## MnO (Pca2_1, orthorhombic)
r²SCAN+U results
bulk modulus: 109 GPa
observed: MnO (manganosite, Fm-3m): bulk modulus = 148 GPa (isothermal)

## MgTe (F-43m, cubic)
r2SCAN results
modulus of rigidity: 14 GPa
E: 37 GPa

## Fr2Te (Fm-3m, cubic), (110)-oriented surface
r2SCAN results
surface energy per unit area: 0.17 J/m2

## Cu2CoSe3 (P6_3/mmc, hexagonal)
HSE06+D3 results
total magnetic moment per atom: 0.00 Bohr magnetons per atom

## Cd2Cr4TeS7 (R3m, rhombohedral)
r2SCAN results
E_f: -0.92 eV/atom

## Mn6Zn2CN (P4/mmm, tetragonal)
r2SCAN results
magnetic polarization (J = μ_0M) from r2SCAN: 0.54 T
self-consistent r2SCAN anisotropy field: -4.7 T
theoretical limit of the maximum energy product (self-consistent r2SCAN): 0 kJ/m³
κ (magnetic hardness, r2SCAN, self-consistent): 0.00

## CuMnOSe (P2_1/m, monoclinic)
HSE06+D3 results
density: 5.66 g/cm3

## Mn3IrCu4 (R-3m, rhombohedral)
r2SCAN results
density: 9.83 g/cm3
E_hull (compound itself excluded from the hull): 103 meV per atom
atomisation energy per atom: 4.13 eV/atom
density of states at the Fermi energy: 0.42 per eV per atom

## TiSn3O5 (P2_1/c, monoclinic)
r²SCAN+rVV10 results
computed band-gap energy: 0.00 eV

## MoRe3C2 (P-6m2, hexagonal)
r2SCAN results
total magnetic moment per atom: 0.00 Bohr magnetons per atom

## Mo3Al4B2 (Cmmm, orthorhombic)
r2SCAN results
remark: the magnetic order is undecided
total magnetic moment per atom: 0.06 Bohr magnetons per atom

## CrFeGe (I4/mmm)
r2SCAN results
density: 6.98 g/cm3
E_hull (compound itself excluded from the hull): 15 meV per atom
atomisation energy per atom: 4.04 eV/atom
density of states at the Fermi energy: 0.35 per eV per atom

## Ti3NbP5 (P3m1, trigonal)
r²SCAN+rVV10 results
mean atomic volume: 15.6 Å3/atom

## WAlSi2 (P42/mnm)
r2SCAN results
density: 6.31 g/cm3
atomisation energy per atom: 5.11 eV/atom
density of states at the Fermi energy: 0.028 per eV per atom

## LaThCo4B4 (F222, orthorhombic), (110)-oriented surface, spin-unpolarized
r2SCAN results
surface energy per unit area: 1.71 J/m2

## 1T-MoS2, (10-11)-oriented surface
r²SCAN+rVV10 results
remark: perhaps lowered by a distortion
surface energy per unit area: 0.35 J/m2

## HoMnPS (P6_3mc, hexagonal)
r²SCAN+rVV10 results
density: 5.43 g/cm3
E_hull (compound itself excluded from the hull): 69 meV per atom

## Ca2ZrS4 (Pbam, orthorhombic)
r²SCAN+rVV10 results
density: 3.15 g/cm3
E_hull (compound itself excluded from the hull): 17 meV per atom
atomisation energy per atom: 5.42 eV/atom

## orthorhombic YFeO3
HSE06 results
computed band-gap energy: 3.63 eV
observed: band gap = 2.58 eV (indirect, n-type)

## rock-salt ZnO (Fm-3m)
r2SCAN results
E_f: -1.53 eV/atom
observed: ZnO (hexagonal, P63mc): formation enthalpy = -350.5 kJ/mol (298 K)

## Pd5Hg3Cd5S3 (Pmmm)
r²SCAN+rVV10 results
E_f: -0.37 eV/atom

## CoRuWTe6 (P-1, triclinic)
r²SCAN+rVV10 results
E_f: -0.20 eV/atom

## Ca2La3Ge5 (Pnma, orthorhombic)
r2SCAN results
mean atomic volume: 26.1 Å3/atom

## Ti2MnSb3 (P63/mmc)
r2SCAN results
bulk modulus: 77 GPa